DFT results

HSE06 (partly with r2SCAN force constants) + T-matrix and Boltzmann transport predicts that Mnᵢ in 4H-SiC (4H structure, charge state +1, defect density 1e20 cm^-3, orientationally averaged, electron-phonon scattering not included) (remark: the same calculation in r2SCAN missed its lab check on dopants that give free carriers; the defect's scattering is probably a little low) has a lattice thermal conductivity κ_L at 300 K with the defect modeled as a massless force-constant perturbation of 353 W m-1 K-1.